First-principles data

We ran r2SCAN+rVV10 on Sc4Te4Se [I4/m] and found that its formation energy per atom is -1.5 eV atom⁻¹. When MgPd4Pt [Cmmm] is calculated with DFT (r2SCAN), the formation energy per atom is -0.4 eV atom⁻¹. When Ca2Ga2O5 [Ima2] is calculated with DFT (r2SCAN), the formation energy per atom is -2.6 eV atom⁻¹. We ran r2SCAN+U on Na3V3O8 [P-3] and found that its formation energy per atom is -2.4 eV atom⁻¹. When L12 AgAu3 is calculated with DFT (r2SCAN), the formation energy per atom is -0.1 eV atom⁻¹. We ran r2SCAN+rVV10 on GaSiS3 [P-31m] and found that its formation energy per atom is -0.7 eV atom⁻¹. When Tb2Ge2O7 [Fd-3m] is calculated with DFT (r2SCAN), the formation energy per atom is -2.9 eV atom⁻¹. When BaP8 [P-1] is calculated with DFT (r2SCAN), the formation energy per atom is -0.4 eV atom⁻¹.